Calculated properties

* AlOCl (space group P2/c), on the lattice of FeOCl: SCAN (remark: doubtful) reciprocal of the direction-averaged inverse hole effective mass 1.960 m_0
* TiZrO₄ (space group I4₁/amd), +0.5% biaxial strain in the (100) plane: DFT (PBE) reciprocal of the direction-averaged inverse hole effective mass 3.140 m_0, elastic strain energy 0.571 meV atom⁻¹, mean in-plane stress σ∥ (positive = tensile) 1.695 GPa
* Cs3LuBr6 (space group Fm-3m), at 0.5 GPa: RPBE (remark: doubtful) reciprocal of the direction-averaged inverse hole effective mass 2.696 m_0
* GeSi₄C₅ (space group P3m1), on the lattice of SnSi4C5: DFT (PBEsol) reciprocal of the direction-averaged inverse hole effective mass 0.514 m_0
* Al₃B₅N₈ (space group Amm2): PBEsol+D3(BJ) (remark: doubtful) reciprocal of the direction-averaged inverse hole effective mass 1.130 m_0
* Sn₂SrCaO₆ (space group Fm-3m): DFT-LDA reciprocal of the direction-averaged inverse hole effective mass 0.980 m_0
* Zn₃CdTe₄ (space group Cm), -0.75% biaxial strain in the (001) plane: DFT (PBEsol) reciprocal of the direction-averaged inverse hole effective mass 0.180 m_0, elastic strain energy 0.855 meV atom⁻¹, mean in-plane stress σ∥ (positive = tensile) -0.547 GPa
* CsRb₃Cl₃I (space group Pm-3m), -1% uniaxial strain along [110]: DFT (PBE) reciprocal of the direction-averaged inverse hole effective mass 1.465 m_0, elastic strain energy 0.212 meV atom⁻¹, uniaxial stress (+ tensile, − compressive) -0.129 GPa
* ZnGeO₂ (space group P4mm), at 1 GPa: r²SCAN+rVV10 reciprocal of the direction-averaged inverse hole effective mass 0.866 m_0
* Cs3LiGe4 (space group Pnma): mBJ reciprocal of the direction-averaged inverse hole effective mass 0.958 m_0
* CaGe₂O₅ (space group P-1), +3% uniaxial strain along [010]: DFT (PBE) (remark: doubtful) reciprocal of the direction-averaged inverse hole effective mass 3.027 m_0
* inverse spinel SnMg₂O₄ (space group Imma): DFT (PBE) (remark: doubtful) reciprocal of the direction-averaged inverse hole effective mass 2.160 m_0
* Sn₃GeSi₂N₈ (space group Pm): DFT-LDA (remark: doubtful) reciprocal of the direction-averaged inverse hole effective mass 1.642 m_0
* PbLi₂O₂ (space group C2/c): SCAN (remark: doubtful) reciprocal of the direction-averaged inverse hole effective mass 1.602 m_0
* Hf₂SrBaO₆ (space group P4/mmm): DFT (PBE) (remark: doubtful) reciprocal of the direction-averaged inverse hole effective mass 1.272 m_0
* Ge₂BiSb₃S₈ (space group Cm): GLLB-SC reciprocal of the direction-averaged inverse hole effective mass 0.789 m_0
* α-Si₃N₄ (space group P31c), +2.4% biaxial strain in the (10-10) plane: DFT-LDA (remark: doubtful) reciprocal of the direction-averaged inverse hole effective mass 1.451 m_0
* ZnHgS₂ (space group Cm), +3% uniaxial strain along [010], other dimensions held: DFT (r2SCAN) reciprocal of the direction-averaged inverse hole effective mass 0.351 m_0, elastic strain energy 5.669 meV atom⁻¹, uniaxial stress (+ tensile, − compressive) 2.691 GPa
* SnCdSi₂O₆ (space group C2/c), -2.4% biaxial strain in the (001) plane: DFT (r2SCAN) reciprocal of the direction-averaged inverse hole effective mass 1.332 m_0, elastic strain energy 9.361 meV atom⁻¹, mean in-plane stress σ∥ (positive = tensile) -4.772 GPa
* Cu₈O₃S (space group P-42m), -1% uniaxial strain along [110]: DFT (PBEsol) reciprocal of the direction-averaged inverse hole effective mass 0.338 m_0, elastic strain energy -0.016 meV atom⁻¹, uniaxial stress (+ tensile, − compressive) 0.039 GPa
* Al₂YLaO₆ (space group I-42m), -1% biaxial strain in the (001) plane: DFT (PBEsol) reciprocal of the direction-averaged inverse hole effective mass 0.970 m_0
* Si₂SSe₃ (space group C2), on the lattice of Ge2SSe3: DFT (PBEsol) reciprocal of the direction-averaged inverse hole effective mass 1.051 m_0
* In₄ZnCdO₈ (space group F-43m): MS2 (remark: doubtful) reciprocal of the direction-averaged inverse hole effective mass 3.462 m_0
* Sb₂SSeI₂ (space group Pmn2₁), +2.4% uniaxial strain along [010], other dimensions held: PBE+D4 (remark: doubtful) reciprocal of the direction-averaged inverse hole effective mass 1.879 m_0